Simulation summary

At the GFN1-xTB (tight binding) level, Ga<sub>5</sub>AlN<sub>6</sub> in Cm, no. 8 (+2.4% biaxial strain in the (001) plane, other dimensions held) shows a strain energy E<sub>s</sub> of 10.38 meV/atom and a mean biaxial stress (tension positive) of 5.080 GPa. At the PET-OMat-S (machine-learned potential) level, Sc<sub>3</sub>Al<sub>2</sub>N<sub>5</sub> in Immm, no. 71 (+3% shear strain between [100] and [001]) shows a strain energy E<sub>s</sub> of 2.814 meV/atom and a τ<sub>shear</sub> of 2.914 GPa.